Simulation summary

r2SCAN+rVV10 run on RbPb2Br5 [I4/mcm] finished: minimum lead–bromine bond distance d_min = 2.93 angstrom, minimum rubidium–bromine bond distance d_min = 3.57 angstrom
r²SCAN run on BiSc3(BO3)4 [R32, #155] finished: minimum boron–oxygen bond distance d_min = 1.37 angstrom, minimum scandium–oxygen bond distance d_min = 2.08 angstrom, minimum bismuth–oxygen bond distance d_min = 2.44 angstrom
r2SCAN+rVV10 run on silver indium diselenide [R3m, #160] finished: minimum indium–selenium bond distance d_min = 2.51 angstrom, minimum silver–selenium bond distance d_min = 2.55 angstrom
r2SCAN+rVV10 run on HgGeS [Pmmn] finished: minimum germanium–sulfur bond distance d_min = 2.42 angstrom, minimum mercury–germanium bond distance d_min = 3.15 angstrom
r²SCAN run on Nd2Cu2Cd [Cmmm, #65] finished: NN Cu–Cu separation = 2.52 angstrom, minimum copper–cadmium bond distance d_min = 2.94 angstrom, minimum neodymium–copper bond distance d_min = 3.00 angstrom
r²SCAN run on NaCl-type indium(III) arsenide finished: minimum indium–arsenic bond distance d_min = 2.84 angstrom
r2SCAN+U run on beta-calcium chromite finished: minimum chromium–oxygen bond distance d_min = 1.98 angstrom, minimum calcium–oxygen bond distance d_min = 2.35 angstrom
r2SCAN+rVV10 run on Cu2CdGeTe3S [Cm, #8] finished: minimum copper–sulfur bond distance d_min = 2.27 angstrom, minimum germanium–sulfur bond distance d_min = 2.30 angstrom, minimum copper–tellurium bond distance d_min = 2.56 angstrom, minimum cadmium–sulfur bond distance d_min = 2.58 angstrom
r²SCAN run on PbBiO2Cl [Cmcm] finished: minimum bismuth–oxygen bond distance d_min = 2.23 angstrom, minimum lead–oxygen bond distance d_min = 2.44 angstrom, minimum lead–chlorine bond distance d_min = 3.29 angstrom
r²SCAN run on Hf2Ga3 [Fdd2, #43] finished: NN Ga–Ga separation = 2.58 angstrom, minimum hafnium–gallium bond distance d_min = 2.78 angstrom
r2SCAN+U run on TiVO3 [R-3, #148] finished: minimum titanium–oxygen bond distance d_min = 1.89 angstrom, minimum vanadium–oxygen bond distance d_min = 2.11 angstrom
r2SCAN+rVV10 run on BaLaCuTe2Se [Cmcm, #63] finished: minimum copper–selenium bond distance d_min = 2.62 angstrom, minimum copper–tellurium bond distance d_min = 2.63 angstrom, minimum lanthanum–selenium bond distance d_min = 2.96 angstrom, minimum barium–selenium bond distance d_min = 3.30 angstrom